Calculated properties

Crystal	Space group	Method	Film's extinction coefficient k at 532 nm	Film's refractive index n at 532 nm
TaTiSbO6	C2	r2SCAN with the gap of HSE06, with independent particles	0.00	2.40